Simulation summary

At the r2SCAN+U level, FePaMoO6 in P-31c shows a volume magnetization μ_0M of 0.32 T.
At the DFT (r2SCAN) level, Sr2MgAg3 in Cm shows a shear modulus of elasticity of 15.3 GPa, a Young's modulus of elasticity of 40.5 GPa, a Poisson's coefficient ν of 0.33, a theoretical density of 5.43 g cm⁻³, a bulk modulus under hydrostatic loading of 38.9 GPa and a universal anisotropic index of 0.77.
At the hybrid DFT (HSE06) level, La2Np2O7 in Fd-3m shows a calculated band-gap energy of 2.43 eV.
According to r2SCAN+U+rVV10, Cs2RbVCl6 in Fm-3m has a m*_DOS (electrons) of 6.0 m0, an effective density of states in the conduction band at 300 K of 3.7e+20 cm^-3, a spacing of the two lowest conduction bands in the spin channel of the CBM of 1.44 eV, an exchange splitting between the conduction band minima of the two spin channels of 1.15 eV, a m_h of 13 m0 and a hole DOS mass m_dh of 9.0 m0.
According to DFT (r2SCAN), Ta3NiAl2N in Fd-3m has a principal component of the electric field gradient at the tantalum site of -12.3 ×10²¹ V/m², an asymmetry parameter η of the Ta EFG tensor of 0.43, a Ta quadrupolar coupling magnitude of 944 MHz, a highest-frequency Ta NQR line of 198 MHz, a principal component of the electric field gradient at the nickel site of 1.18 ×10²¹ V/m² and an asymmetry parameter η of the Ni EFG tensor of 0.00.
At the DFT (r2SCAN) level, lithium barium orthosilicate in P63cm shows a mean Bader atomic volume of lithium of 3.0 Å^3, a mean Bader atomic volume of barium of 24.0 Å^3, a mean Bader atomic volume of silicon of 2.8 Å^3 and a mean Bader atomic volume of oxygen of 16.8 Å^3.
At the DFT (r2SCAN) level, Fe4Al3B2 in P4/mmm shows a ΔH_f of -0.24 eV atom⁻¹.
According to DFT (r2SCAN), the 193Ir Mössbauer spectrum of NbMoIr2 in P4/mmm has an Ir IS vs. Ir metal of 1.05 mm/s.